Simulation summary

Task: estimate the DFT-LDA result for Cu3Ni3Sb2 (Fmmm) (remark: doubtful: it includes the strain energy of another functional's geometry).
Answer: E_mix (ref. Ni3Sb and Cu3Sb, both Pm-3m) 15.88 meV/atom